crystal, symmetry, functional, largest persistent d-electron local moment in the paramagnet [μ_B], max. instantaneous d moment [μ_B]
TiGeO4, I41/a, PBEsol+DMFT, 0.034, 1.155